Calculated properties

| Crystal | Space group | Case | Theory | Remark | Result | expt. |
|---|---|---|---|---|---|---|
| zircon-type hafnium silicate | - | Ti_Hf | DD-RSH-CAM | this charge state isn't settled | distance from the Ti atom to its nearest neighbour, O (charge -2) 2.13 Å; displacement of the Ti atom from the lattice site (charge -2) 0.15 Å | - |
| lone Cu ad-atom directly on RuAl(110), with no layer in between | - | - | transition-state theory on r2SCAN+rVV10 with rev-vdW-DF2's prefactor | this method missed its lab check on barriers; the program warned about an electronic state; the slab's magnetism may be an artefact | rate per path of hopping in the easiest direction (25 °C) 410000 s⁻¹; rate per path of hopping in the easiest direction (100 °C) 7.6e+06 s⁻¹; rate per path of hopping in the easiest direction (250 °C) 2.1e+08 s⁻¹; rate per path of hopping in the easiest direction (400 °C) 1.3e+09 s⁻¹ | - |
| amorphous SiO2 with 4.1 OH per nm² | - | tetrakis(dimethylamido)hafnium adsorbed on a full inhibitor layer of 1,3-diisopropylimidazol-2-ylidene (bound by IiPr + H* → C9H17N2*; 0.7 per nm²), 1.45 nm² cell | transition-state theory on rev-vdW-DF2//r2SCAN+rVV10 | not checked against measurements; one patch of a glass that a learned potential made; the slab has a lower form; with estimated vibrations | Arrhenius activation energy of molecular desorption (250 °C) 1.11 eV; log10 of the rate constant of molecular desorption in s⁻¹ (150 °C) 9.0; log10 of the rate constant of molecular desorption in s⁻¹ (250 °C) 11.6 | - |
| product complex for the gas-phase protonolysis reaction Rh(CH2CHCH2)3 + HI → Rh(CH2CHCH2)2I + CH3CHCH2 | - | spin multiplicity 1 | PW6B95-D3(BJ)//ωB97X-D3(BJ) | not checked against measurements | enthalpy at 298 K relative to the separated reactants -135.8 kJ/mol | - |
| HfI4 on the 2×1 reconstructed Si(100) surface terminated by one H per dimer atom | - | non-dissociative adsorption, θ = 0.85 nm⁻² | RPBE-D3//r2SCAN+rVV10 | not checked against measurements | adsorption energy (negative if bound) -0.53 eV | - |
| hexagonal LuNi4B | #191 | - | r2SCAN | - | lattice constant a 4.8844 Å; lattice constant c 6.8639 Å | a = 4.934, c = 6.918 Å (298 K) |
| C5H5* → cyclo[CCHCHCHCH]* + H* on N/Ti-terminated TiN(100) | - | - | rev-vdW-DF2 | not checked against measurements | reaction energy (each species adsorbed separately) 1.65 eV | - |
| interstitial H near the interface of orthorhombic Hf0.5Zr0.5O2(100) on amorphous Al2O3 | - | 2.5 Å into the amorphous Al2O3 from interface 2, bonded to 1 O at charge +1, bonded to 2 Al at charge -1 | r2SCAN | one site in one model; shallow levels aren't counted | stable charge with the Fermi level at the VBM of orthorhombic Hf0.5Zr0.5O2 1 e; stable charge with the Fermi level at the CBM of orthorhombic Hf0.5Zr0.5O2 -1 e | - |
| a-InGaZnO (In:Ga:Zn = 1:1:2) | - | O atom (neighbours Ga at 1.89 Å (which has 4 O), Zn at 1.98 Å (4 O), In at 2.03 Å (4 O)), sample 4, generated by quenching, no defect introduced, smeared by 1 eV, energy axis anchored to the peak position measured for ZnO | r2SCAN with half a core hole | such values missed their lab check; a learned potential made the glass | onset of the O K-edge absorption (where the cross-section reaches 0.25 Mb) 531.27 eV; centroid of the O K-edge absorption (over 528 to 548 eV) 538.68 eV; peak energy of the O K-edge absorption (1st of 4 peaks) 536.0 eV; peak energy of the O K-edge absorption (2nd of 4 peaks) 537.9 eV; peak energy of the O K-edge absorption (3rd of 4 peaks) 542.1 eV; peak energy of the O K-edge absorption (4th of 4 peaks) 546.4 eV | - |
| step c-[CH2CH2CH2CH2CH2CH2CHCH](ad) → c-[CH2CH2CH2CHCH2CH2CHCH](ad) + H(ad) on the Si-terminated (011) facet of IrSi (b < a < c) | - | - | r2SCAN+rVV10//rev-vdW-DF2 | not checked against measurements | reaction energy (each species adsorbed separately) -0.46 eV | - |
| layered hexagonal GaN, held flat, with Ge substituted on 12.5% of cation sites and 4.17% of cation sites left vacant for charge compensation | - | no applied stress, one SQS realization with cell contents Ga40Ge6N48 | r2SCAN+rVV10 | not checked against measurements | energy relative to the wurtzite phase 424.1 meV per formula unit | - |
| Σ21 (4-21)[11-2] symmetric tilt grain boundary in rock-salt TaC | - | - | PBEsol | not checked against measurements | work of separation 3.73 J/m² | - |
| H adsorbed on clean Cu(111), coverage 9.1 nm⁻² | - | 0.66 nm² surface cell | rev-vdW-DF2//r2SCAN+rVV10 | r2SCAN+rVV10 missed its lab check on level shifts | work function 5.04 eV; change in work function from the unmodified surface -0.02 eV | - |
| Σ9 (110) twist grain boundary in bcc Mo | - | - | LAK + Landauer transport | the same calculation in r2SCAN missed its lab check | specific resistance 1.14 fΩ m²; mean electron reflection probability 55.9 %; Landauer conductance per area 0.4914 ×10¹⁵ S/m² | - |
| bare Rh(111) | - | surface Rh atom (bonded to 9 Rh, and to Se of the adsorbate; 0.1 Å above the adsorbate-free surface's top heavy atom) beside intact adsorbed H2Se, coverage 1.01 per nm² | r2SCAN ΔSCF on r2SCAN+rVV10 geometries | its lab check passed, but had no case like this; at best metastable, as a reacted form is lower | core-level Rh 3d5/2 binding energy (from the Fermi level, calibrated to one measured line) 307.12 eV; core-level Rh 3d5/2 binding-energy shift (relative to the substrate's own line) -0.10 eV; initial-state part of the Rh 3d5/2 shift (relative to the substrate's own line) -0.31 eV; final-state (screening) part of the Rh 3d5/2 shift (relative to the substrate's own line) 0.21 eV | - |
| elementary step Sc(CH3CH(CH2)CH3)Cl2* + H* → ScCl2* + CH3CH(CH3)CH3* over Al3Sc(111) with mixed Al/Sc termination | - | - | harmonic transition-state theory on rev-vdW-DF2 | this method missed its lab check on barriers; the saddle is only one stage's, and another may be higher; DFT didn't follow the whole path | log10 of the forward rate constant in s⁻¹ (200 °C, per site at unit coverages) 5.3; log10 of the forward rate constant in s⁻¹ (300 °C, per site at unit coverages) 6.6; log10 of the forward rate constant in s⁻¹ (400 °C, per site at unit coverages) 7.6; log10 of the backward rate constant in s⁻¹ (300 °C, per site at unit coverages) 6.4 | - |
| cyclo-C(CH2CH3)CH2CH2CHCH_ads at the Ru(10-15) surface | - | - | rev-vdW-DF2 | - | shortest bond from adsorbate H to surface Ru 1.97 Å; shortest bond from adsorbate C to surface Ru 2.12 Å; longest C-C bond length within the adsorbate 1.55 Å | - |
| uncovered (111) face of iridium | - | Cl atom (in C2H6ClSi; bonded to Si, and to Ir of the surface) of reacted SiMe2Cl2 (split into C2H6ClSi (on Ir) and Cl (on Ir)), adsorbate coverage of 0.98 per nm² | RPBE ΔSCF on r2SCAN+rVV10 geometries | its lab check passed, but had no case like this; other products may be lower | core-level Cl 2p3/2 binding energy (from the Fermi level, calibrated to one measured line) 198.79 eV | - |
| cubic silicon carbide (SiC) | #216 | [111] tensile deformation with full transverse and shear relaxation | PBEsol | - | true tensile stress (at 1% tensile strain) 5.27 GPa; true tensile stress (at 2.5% tensile strain) 12.7 GPa; true tensile stress (at 5% tensile strain) 24.0 GPa; true tensile stress (at 7.5% tensile strain) 33.5 GPa; true tensile stress (at 10% tensile strain) 40.9 GPa; true tensile stress (at 12.5% tensile strain) 45.9 GPa | - |
| the reaction Al(C2H5)F2* → Al(C2H5)F* + F* on Al/Rh-terminated RhAl(110) | - | - | rev-vdW-DF2 | - | Al-F distance in the transition state (breaking bond) 3.19 Å; magnitude of the transition state's imaginary frequency (rigid slab) 55 cm-1; net Bader charge on the adsorbate in the transition state -0.49 e; zero-point correction to the forward barrier -0.02 eV | - |
| V_O–H complex near the a-HfO2/a-In3GaZn2O8 interface | - | depth in a-HfO2 = 5.1 Å, relative to interface 1 | HSE06 | one site in one model; the passivant doesn't stay bonded at the defect | net spin moment (charge state +3) 0.00 μB; length of the H atom's shortest bond, to O (charge state +3) 0.970 Å; intrinsic atomic orbital (IAO) charge of the H atom (charge state +3) 0.38 e | - |
| *WO(OH)Cl2 → *WO2Cl2 + *H on t-WSi2(112) (tetragonal phase, Si-terminated) | - | - | RPBE//rev-vdW-DF2 | this method puts whole depositions too far uphill; the surface itself rearranges | reaction energy (each species adsorbed separately) -1.10 eV | - |
| gaseous MoFCl5 | - | name: pentachlorofluoromolybdenum | ωB97M-V//ωB97X-D3(BJ) | not checked against measurements | vertical ionization energy 11.27 eV; adiabatic ionization energy 10.09 eV | - |
| a-InGaZnO (In:Ga:Zn = 5:1:6) | - | O atom (bonded to 1 In, 1 Ga and 2 Zn; 3.92 Å from the defect) at an O vacancy (charge +2; the missing O was bonded to 2 In and 1 Zn; nearest metals Zn at 2.1 Å, In at 2.4 Å, In at 2.4 Å, Zn at 3.0 Å and In at 3.3 Å) | LAK on r2SCAN geometries | such values missed their lab check; a learned potential made the glass; includes a lasting rearrangement of the glass; the sign means little, as η is near 1 | quadrupole coupling C_Q of ¹⁷O -1.66 MHz | - |
| gas-phase reaction BH2(NH2) → BH(NH2) + H | - | - | ωB97M(2)//PBE0-D3(BJ) | not checked against measurements | bond dissociation enthalpy at 298 K 445.2 kJ/mol | - |
| orthorhombic Rh2Si | #62 | Rh lattice sites left vacant at random, concentration 9% on the rhodium sublattice, 6.2 per 100 sites overall, frozen ions, orientationally averaged | PBEsol + Kubo-Greenwood | not checked against measurements; may be somewhat high, as the method gives the perfect crystal a resistivity too; the perfect host distorts too | residual resistivity 119 μΩ cm; residual resistivity per defect concentration 19 μΩ cm per % of sites | - |
| InAs (space group F-43m) doped with 5.6×10²⁰ cm⁻³ Cd occupying 3.12% of the In sublattice | - | regular array of uncharged dopant atoms, r2SCAN+rVV10-optimized cell of the undoped host, spin-orbit effects omitted | LAK on r2SCAN geometries | not checked against measurements | Fermi level below the valence band edge (undoped host with as many holes in jellium) 0.175 eV | - |
| an isolated pair of neutral Ne and Sc atoms | - | lowest electronic state found, relative to the separate atoms | scalar-relativistic PBE0 | not checked against measurements | interaction energy (1.5 Å apart) 5.620 eV; interaction energy (1.6 Å apart) 3.603 eV; interaction energy (1.8 Å apart) 1.562 eV; interaction energy (2 Å apart) 0.789 eV; interaction energy (2.2 Å apart) 0.474 eV; interaction energy (2.4 Å apart) 0.303 eV | - |
| reaction in water of the OH⁻ anion with the silicon nitride model compound Si(NH2)F2-N(SiH3)2 to break the Si–N bond | - | plus 3 explicit H2O, etchant conc. 1 M, proceeding associatively | ωB97M-V/SMD//B3LYP-D4 | this method missed its lab check | electronic energy of the reactant complex relative to the separated reactants -31.0 kJ/mol; electronic energy of the first transition state relative to the separated reactants (Si-O forms and H transfer) -28.7 kJ/mol; electronic energy of the first intermediate relative to the separated reactants (adduct) -138.4 kJ/mol; electronic energy of the second transition state relative to the separated reactants (2 H transfers) -85.8 kJ/mol; electronic energy of the second intermediate relative to the separated reactants (adduct) -95.3 kJ/mol; electronic energy of the third transition state relative to the separated reactants (Si-O forms and H transfer) -71.4 kJ/mol | - |
| Al2O3 (amorphous, 7.2 surface OH per nm²) | - | C atom (in CH2O; bonded to 2 H and O, and to O of the surface) of reacted HCHO (turned into CH3O2 (with OH from the slab, on Al)), adsorbate coverage of 0.90 per nm² | HSE06 ΔSCF on r2SCAN+rVV10 geometries | one small patch, and a learned potential made the glass; the surface is metastable, as it has a lower form; other products may be lower | core-level C 1s binding energy (from the vacuum level of the adsorbate-free surface, calibrated to one measured line) 292.75 eV | - |
| gallium nitride (GaN) | #186 | periodically ordered alloy containing 1 In_Ga per 4 Ga lattice sites, wurtzite-type, uncharged Ga3InN4 cell in space group P3m1 with full (0001) monolayers of In, [0001] tensile loading with all other stresses relaxed to zero | r2SCAN | - | volume change (at 1% tensile strain) 0.6 %; volume change (at 2.5% tensile strain) 1.5 %; volume change (at 5% tensile strain) 3.1 %; volume change (at 7.5% tensile strain) 4.8 %; volume change (at 10% tensile strain) 6.7 %; volume change (at 12.5% tensile strain) 8.9 % | - |
| scission by aqueous HF2⁻ of the Hf–N bond in a Hf(OH)3-NHHf(OH)3 cluster modeling the oxidized surface of hafnium nitride | - | explicit solvation by 3 further H2O, 1 mol dm⁻³ etchant, mechanism in which the metal first coordinates the new ligand | PBE0-D3(BJ)/SMD//B3LYP-D4 | this method missed its lab check; includes the metal's uptake of water; the metal may hold too few waters; forms with a further bridge, which can be much lower, were left out | Gibbs energy of the reactant complex relative to the separated reactants (25 °C) -130.6 kJ/mol; Gibbs energy of the first transition state relative to the separated reactants (Hf-F forms, 25 °C) -109.3 kJ/mol; Gibbs energy of the intermediate relative to the separated reactants (with the bond whole and a new group other than water on the metal, 25 °C) -169.9 kJ/mol; Gibbs energy of the second transition state relative to the separated reactants (Hf-N breaks, 25 °C) -122.3 kJ/mol; Gibbs energy of the product complex relative to the separated reactants (25 °C) -234.0 kJ/mol | - |